DFT results

| compound | space group | system | experiment | functional | remark | result |
|---|---|---|---|---|---|---|
| Ba4Ir2O9 | P63/mmc | - | - | r2SCAN meta-GGA | - | largest site-resolved magnetic moment 0.47 μ_B; volume magnetization μ_0M 0.00 T; magnitude of the spin polarization at the Fermi level 0.00 %; energy by which FM order is favored over the best competing order -14 meV per magnetic atom |
| CrCoIr2 | Pmmn | - | - | DFT (PBEsol) | - | bulk elastic modulus 342 GPa |
| GdAsO3 | P21/c | - | - | HSE06 hybrid DFT | - | calculated min. direct gap 4.06 eV |
| thortveitite-type dicobalt diphosphate | - | - | - | r²SCAN+U+rVV10 | - | largest site-resolved magnetic moment 2.63 μ_B; volume magnetization μ_0M 0.00 T; energy by which FM order is favored over the best competing order -3 meV per magnetic atom |
| Rb2LiAlH6 | P-3m1 | - | - | HSE06 hybrid DFT | - | calculated min. direct gap 3.71 eV |
| BaAl4S7 | Pmn21 | - | - | HSE06 hybrid DFT | - | calculated min. direct gap 4.28 eV |
| Rb2Ba2O3 | R-3m | - | - | AFQMC on cohesion (with the RPA's size correction) | - | cohesive energy from auxiliary-field quantum Monte Carlo 3.95 eV per atom; correlation fraction of the cohesive energy (E_coh^corr/E_coh) 46.5 % |
| SrCaH4 | P21/m | - | - | r2SCAN meta-GGA | - | first-step weight loss due to H2 release 2.30 % |
| SrV3O8 | C2/m | - | - | DFT (HSE06) | - | HSE06 starting-point band gap for G0W0 2.41 eV |
| V5Se2S6 | C2/m | - | - | r2SCAN meta-GGA | - | bulk elastic modulus 71 GPa |
| Hg3Se2Cl2 | I213 | - | density 7.65 g/cm³ (cubic, X-ray density) | r²SCAN+rVV10 | - | mass density 7.42 g/cc; energy relative to the most stable decomposition products -61 meV atom⁻¹; cohesive energy 2.05 eV per atom |
| MnIr5 | C2/m | - | - | r2SCAN meta-GGA | - | bulk elastic modulus 316 GPa |
| α-titanium aluminium carbide 312 | - | - | - | r2SCAN meta-GGA | - | E_form -0.88 eV per atom |
| Nb2GaC MAX phase | P63/mmc | - | - | r2SCAN meta-GGA | - | net magnetic moment μ 0.00 Bohr magnetons per atom |
| γ-eucryptite (LiAlSiO4) | Pc | - | - | diffusion Monte Carlo on cohesion (with LDA's fixed nodes, against r²SCAN) | - | DMC correction to E_coh 0.02 eV per atom |
| TaIr2Zn | I4/mmm | - | - | r2SCAN meta-GGA | - | volume per atom 14.8 A^3/atom |
| BaLaZnRuO6 | P1 | - | - | r2SCAN meta-GGA | - | volume per atom 12.8 A^3/atom |
| K2Pb2O3 | I213 | - | density 5.98 g/cm³ (cubic) | r²SCAN+rVV10 | - | mass density 6.17 g/cc; energy relative to the most stable decomposition products -56 meV atom⁻¹; cohesive energy 3.82 eV per atom |
| MnCo2Ga4 | P4/mmm | - | - | r2SCAN meta-GGA | the magnetic order is undecided | largest site-resolved magnetic moment 3.10 μ_B; volume magnetization μ_0M 0.00 T; magnitude of the spin polarization at the Fermi level 0.00 %; energy by which FM order is favored over the best competing order -2 meV per magnetic atom |
| Mn3Fe2Ge3 | P63/mcm | - | - | r2SCAN meta-GGA | - | largest site-resolved magnetic moment 3.47 μ_B; volume magnetization μ_0M 1.55 T; magnitude of the spin polarization at the Fermi level 32 %; energy by which FM order is favored over the best competing order 33 meV per magnetic atom |
| Al4SnO7 | Pmn21 | - | - | r2SCAN meta-GGA | - | net magnetic moment μ 0.00 Bohr magnetons per atom |
| As2TeSe2 | C2/m | - | - | r²SCAN+rVV10 | - | volume per atom 26.1 A^3/atom |
| dichromium pentafluoride | C2/c | - | - | r²SCAN+U | - | bulk elastic modulus 48 GPa |
| LiMn10O20 | C2/c | - | - | r²SCAN+U | - | volume per atom 10.8 A^3/atom |
| CsPr2Ag3Te5 | Cmcm | - | - | r²SCAN+rVV10 | - | bulk elastic modulus 36 GPa |
| CaSc2Te4 | P2/m | (001) facet | - | r²SCAN+rVV10 | - | specific surface energy 0.57 J/m2 |
| Cu2CdSiS4 | Pmn21 | - | band gap 2.45 eV (orthorhombic) | HSE06 hybrid DFT | - | calculated E_g 2.38 eV |
| Ti4VGe3 | P-31m | (10-10) facet | - | r2SCAN meta-GGA | - | specific surface energy 2.00 J/m2 |
| Mg4HgS5 | I4/m | - | - | r2SCAN meta-GGA | - | E_form -1.32 eV per atom |
| Lu2Co3Al | R-3m | - | - | r2SCAN meta-GGA | - | bulk elastic modulus 109 GPa |
| C2/c iron(II) metasilicate clinopyroxene | - | - | - | derived from the RPA on the spins' coupling (on r²SCAN+U's orbitals) | too small to rank the orders | RPA stabilisation of the most favourable antiparallel state with respect to the ferromagnet 1 meV per magnetic atom |
| Y2P4O13 | C2/c | - | - | r2SCAN meta-GGA | - | bulk elastic modulus 62 GPa |